DFT results

| Formula | System | Theory | Remark | Assigned motion's contribution to the vibrational band [%] |
|---|---|---|---|---|
| low-cristobalite SiO2(101) (single-silanol coverage: 4.9 nm⁻²) | band of the antisymmetric Hf-Cl stretch of Cl bonded to Hf (the lower in wavenumber of 2 such; one mode per cell) at the reacting site after the step Hf-O-H* + HfCl4 → Hf-O-HfCl3* + HCl (earlier: HfCl4 binds at O-H and loses Cl as HCl, then H2O replaces the grafted group's Cl with OH, releasing HCl (three times)), 1.6 nm² cell | r2SCAN+rVV10 | the product may have lower forms; less sure, as it couples to atoms that were held | 74 |
| bare Si(100), with buckled dimers (p(2×2)) | band of the umbrella of CH3 bonded to C (mixed with the wag of CH2 bonded to C and N; 5 modes per cell) at the reacting site after the step Hf(NEtMe)4 → Hf(NEtMe)3* + NEtMe*, 1.2 nm² cell | r2SCAN+rVV10 | the product may have lower forms | 63 |
| (0001) face of beta-Si3N4 carrying 6.0 NH2 sites and 6.0 NH sites per nm² | band of the scissor of NH2 bonded to Hf and Si (mixed with the scissor of NH2 bonded to Hf; 4 modes per cell) at the reacting site after the step N-HfCl3* + NH3 → N-HfCl2(NH2)* + HCl (earlier: HfCl4 binds at N-H and loses Cl as HCl), 1.5 nm² cell | r2SCAN+rVV10 | the product may have lower forms | 73 |